- Ba$_{4}$BiOSb (Cmcm): r2SCAN shifted to the HSE06 gap+SOC n$_{a}$(589 nm) 3.29, n (E ∥ b, λ = 589 nm) 3.64, refractive index n$_{c}$ at 589 nm 3.35
- Cu$_{7}$Zn$_{16}$Zr$_{6}$ (Fm-3m): r²SCAN Zr-site V$_{zz}$ 9.16 ×10²¹ V/m², quadrupole asymmetry parameter for zirconium 0.00, unsigned quadrupole coupling constant (QCC) of Zr 39.0 MHz, highest-frequency Zr NQR line 11.7 MHz
- Br$_{5}$IZr$_{2}$ (Amm2): r2SCAN+rVV10 hole effective mass along a 0.099 m_e, hole effective mass along the c axis 14 m_e
- Bi$_{2}$Rb$_{3}$ScSe$_{6}$ (C2/m): r2SCAN+rVV10 effective mass of holes in the b direction 0.46 m_e, hole effective mass along a 0.54 m_e, effective mass of holes along c* 20 m_e
- Ca4Bi2O (I4/mmm): r2SCAN shifted to the HSE06 gap+SOC static refractive index n(0) 2.97, high-frequency dielectric constant ε$_{∞}$ 8.80, n at 589 nm 3.45, long-wavelength birefringence 0.146, Δn(589 nm) 0.150, photon energy at which the direct absorption coefficient reaches 1 μm⁻¹ 1.25 eV
- Al$_{2}$InN$_{3}$ (Cmc2$_{1}$): r²SCAN d$_{NN}$(Al–N) 1.89 Å, d$_{NN}$(In–N) 2.16 Å
- As$_{2}$Ni$_{4}$SbSr (P4/mmm): r²SCAN Sr-site V$_{zz}$ -2.11 ×10²¹ V/m², quadrupole asymmetry parameter for strontium 0.00, unsigned quadrupole coupling constant (QCC) of Sr 15.6 MHz, highest-frequency Sr NQR line 2.59 MHz, Ni-site V$_{zz}$ -1.50 ×10²¹ V/m², quadrupole asymmetry parameter for nickel 0.86
- C$_{2}$GeMo$_{4}$Sn (P-6m2): r²SCAN molybdenum 4d density of states at the Fermi energy per eV per molybdenum atom 0.91, tin 5s density of states at the Fermi energy per eV per tin atom 0.054, tin 5p density of states at the Fermi energy per eV per tin atom 0.21, germanium 4s density of states at the Fermi energy per eV per germanium atom 0.018, germanium 4p density of states at the Fermi energy per eV per germanium atom 0.18, carbon 2p density of states at the Fermi energy per eV per carbon atom 0.10
- AgCu$_{2}$Sc$_{3}$ (P4/mmm): r²SCAN stiffness coefficient c$_{11}$ 136 GPa, stiffness coefficient c$_{12}$ 69.6 GPa, stiffness coefficient c$_{13}$ 74.2 GPa, stiffness coefficient c$_{33}$ 132 GPa, stiffness coefficient c$_{44}$ 51.4 GPa, stiffness coefficient c$_{66}$ 45.1 GPa
- Ca$_{3}$PdSr (Pm): r²SCAN number of 4d electrons per palladium atom in filled states 9.7, barycentre of the filled part of the Pd 4d band referenced to the Fermi energy -2.94 eV
- Cl$_{5}$NpTl (C2/c): r2SCAN+rVV10 CBM effective mass 27.00 m_e
- Ga$_{6}$RuSr$_{2}$ (P-3m1): r²SCAN (remark: metallic, and in good metals electrons carry most of the heat) ratio of bulk modulus to shear modulus 2.17, longitudinal speed of sound 3.85 km/s, transverse acoustic velocity 2.06 km/s, Debye sound velocity v$_{D}$ 2.30 km/s, θ$_{D}$ 251 K, minimum lattice thermal conductivity 0.59 W/m·K
- Co$_{2}$HfNb$_{4}$Se$_{12}$ (C2/m): r2SCAN+rVV10 calculated VBM–CBM gap 0.00 eV
- MgRuGe (I4mm): r²SCAN Bader volume averaged over Mg sites 5.4 Å^3, Bader volume averaged over Ru sites 22.0 Å^3, Bader volume averaged over Ge sites 18.1 Å^3
- CrGaIrO$_{6}$ (P4$_{2}$nm): r2SCAN+U compression modulus 234 GPa
- C$_{6}$H$_{4}$Cl$_{2}$N$_{2}$NiS (Pmma): r2SCAN+rVV10 Bader volume averaged over Ni sites 9.7 Å^3, Bader volume averaged over C sites 10.3 Å^3, Bader volume averaged over N sites 12.2 Å^3, Bader volume averaged over H sites 6.0 Å^3, Bader volume averaged over S sites 17.7 Å^3, Bader volume averaged over Cl sites 26.7 Å^3